Simulation summary

compound & space group & system & functional & result \\
\hline
(1 1 0)-oriented V₈Mo₃ surface & C2/m & 7.9 Å film & r2SCAN & mean distance to the nearest neighbour 2.467 Å; distance between the film's outermost nuclei 7.030 Å; shortest distance between two atoms 2.351 Å \\
Zr₃S₂Se₃Te & Cm & two-dimensional structure, 2 layers & HSE06+D3 & mean distance to the nearest neighbour 2.626 Å; height between the outermost atoms 9.905 Å; mean spacing of the layers 6.441 Å \\
(1 0 0)-oriented SrIr₂Si₂ surface & P4/nmm & 6.2 Å film & r2SCAN & mean distance to the nearest neighbour 2.537 Å; distance between the film's outermost nuclei 4.514 Å; shortest distance between two atoms 2.362 Å \\
ScZr2Ni2 & P4/mbm & (101) surface, 10.4 Å film & r2SCAN & mean distance to the nearest neighbour 2.567 Å; distance between the film's outermost nuclei 9.579 Å; shortest distance between two atoms 2.417 Å \\